With r2SCAN, we obtain for the (010) surface of NbCo6Al5 in Cmmm (thickness t = 12.2 Å) a density of states within about 0.2 eV of the Fermi energy of 0.434 states/eV per atom, a near-E_F spin polarization of 37.45 % and a largest local magnetic moment (spin contribution) of 0.876 μ_B.
Calculations on a substitutional Si impurity at the Sb site (Si_Sb) (next to 4 Ga) in ordered Ga0.6Al0.4P0.6Sb0.4 in R3m (site fraction 1/8) with r2SCAN yield a ΔE_sub of 0.33 eV.
With r2SCAN, we obtain for a neutral missing Se atom (V_Se) (site 2 of 2) in ordered CdS0.5Se0.5 in P-1 (36-atom cell, chemical potentials of the pure elements) an energy of formation of 2.33 eV.
Calculations on ordered Ga0.6Al0.4P0.2As0.8 in P1 with HSE06 yield a calculated largest spacing between adjacent energy levels near the Fermi level of 2.045 eV and a calculated electronic gap between occupied and empty levels of 2.045 eV.
With PBEsol, we obtain for a substitutional Ge impurity at the Si site (Ge_Si) in MgInSiN3 in Cc (site fraction 1/8) (remark: doubtful: the cell isn't fully relaxed) a calculated largest spacing between adjacent energy levels near the Fermi level of 1.994 eV and a calculated electronic gap between occupied and empty levels of 1.994 eV.
Calculations on TiFeAs in P-62m with mBEEF (remark: doubtful: the cell isn't fully relaxed) yield an average volume per atom of 13.0 Å^3/atom.
Calculations on a substitutional vanadium impurity at the Cd site in CdSiP2 in I-42d (site fraction 1/10) with HSE06 (remark: doubtful: it includes the strain energy of another functional's geometry) yield a ΔE_sub of -0.38 eV.
Calculations on the (11-20) surface of Mg2Pb2SnS5 in R3m (thickness t = 3.9 Å) with HSE06 yield a mean nearest-neighbour distance of 2.523 Å, a height difference between the highest and lowest nuclei in the film of 2.261 Å and a shortest interatomic contact of 2.450 Å.
With r2SCAN, we obtain for a neutral missing Ta atom (V_Ta) in Ca3ZrTa3N8 in R-3m (supercell size: 30 atoms) a mean outward displacement of first-shell atoms from the defect site of 0.193 Å and a maximum host-atom displacement Δr_max of 0.251 Å.
With HISS, we obtain for Fe4Ni5 in I4/mmm a net magnetic moment μ of 1.71 μ_B/atom.
With HISS, we obtain for the (10-10) surface of Mg3La3Ir2Au in P-62m (13.1 Å film) a density of states within about 0.2 eV of the Fermi energy of 0.471 states/eV per atom.
Calculations on Mg substituting for Zn in LaAu2Zn2 in I4/mmm (1 in 10) with MACE-MPA-0 (machine-learned potential) yield a ΔE_sub of -0.31 eV.
With HSE06, we obtain for a neutral Mo-on-Zr antisite (site 2 of 2) in ZrMoN2 in R-3 (48-atom cell, from the pure elements) (remark: doubtful: it includes the strain energy of another functional's geometry) an energy of formation of 2.20 eV.
With r2SCAN+D3(BJ)-ATM, we obtain for a substitutional Sb impurity at the Bi site (Sb_Bi) in SrBiNO5 in P1 (site fraction 1/4) a ΔE_sub of -0.40 eV.
With HSE12s, we obtain for a 2D sheet of TiCl3 in C2/c (2 layers thick) (remark: doubtful: this k-mesh is coarse for a metal) an electron affinity (EA) of 4.32 eV.
With r2SCAN+D3(BJ), we obtain for the (11-20) surface of SrPtPoO6 in P312 (thickness t = 10.8 Å) an electron affinity (EA) of 5.70 eV.
With PBEsol+DMFT, we obtain for a substitutional Re impurity at the Mn site (Re_Mn) in MnAg3Se4 in I-42m (site fraction 1/4) a largest lasting magnetic moment of any d shell in the paramagnetic regime of 3.825 μ_B and a largest equal-time local magnetic moment of any d shell of 3.973 μ_B.
Calculations on Y5Ge3 in P6_3/mcm with HSE12s yield a density of states within about 0.4 eV of the Fermi energy of 0.449 states/eV per atom.
Calculations on the (001) surface of ScIrGa2 in P2_1/m (thickness t = 9.6 Å) with WC (remark: doubtful: it includes the strain energy of another functional's geometry) yield a γ_surf of 1.28 J m-2.
Calculations on CuTa2O6 in Imm2 with r2SCAN yield a formation enthalpy of -2.50 eV/atom.
Calculations on a substitutional As impurity at the Te site (As_Te) in Cs6OTe2 in Fm-3m (25% As-doped) with HSE06 (remark: doubtful: differences from other cells or methods may come from unequal k-meshes, smearings or other settings) yield a largest local magnetic moment (spin contribution) of 0.392 μ_B.
With PBEsol, we obtain for Ba3EuH4Cl4 in I4mm an aggregate compressional wave velocity V_P of 3.746 km/s, a speed of sound (shear waves, polycrystal) of 2.081 km/s and a Debye temperature from elastic constants of 249.9 K.
With SevenNet-l3i5+D3(BJ) (machine-learned potential), we obtain for the (010) surface of Cs2In2As2O in C2/m (thickness t = 10.8 Å) a γ_surf of 0.46 J m-2.
With rVV10, we obtain for a 2D sheet of ordered Hf0.6Ti0.4SSe in Cm (2 layers thick) a cleaving energy of 0.39 J m-2.